TaVNb2W2C6 (Amm2, #38) | MACE-MPA-0 (machine-learned potential) | cell volume per atom 10.7 Å3/atom
Ti4PAsBiSb (P2/m, #10), biaxially strained by -1.5% in the (001) plane | MACE-MPA-0 (machine-learned potential) | min. optical phonon freq. at Γ (imag. as negative) 62.39 cm-1